[r2SCAN meta-GGA] Ca2Ni4RuGe3 in #115: ħω_p = 3.39 eV, Fermi velocity vF (rms) = 3.53 ×10⁵ m/s, bulk resistivity × electron mean free path = 15.9 ×10⁻¹⁶ Ω m², minimum plasma frequency = 1.40 eV, highest plasma frequency ωp in any direction = 4.03 eV, ρ × λ (best axis) = 11.4 ×10⁻¹⁶ Ω m²
[r2SCAN meta-GGA] Au6Zn5Sn in #10: ħω_p = 7.08 eV, Fermi velocity vF (rms) = 11.1 ×10⁵ m/s, bulk resistivity × electron mean free path = 11.5 ×10⁻¹⁶ Ω m², minimum plasma frequency = 6.80 eV, highest plasma frequency ωp in any direction = 7.48 eV, ρ × λ (best axis) = 10.4 ×10⁻¹⁶ Ω m²